Calculated properties

| Formula | Space group | Functional | Remark | ΔHf [eV/atom] |
|---|---|---|---|---|
| KScHf₂O₆ | Amm2, No. 38 | LAK | doubtful: it includes the strain energy of another functional's geometry | -3.48 |
| YbAl₂Sb₂ | P3̄m1, No. 164 | DFT (PBEsol) | - | -0.32 |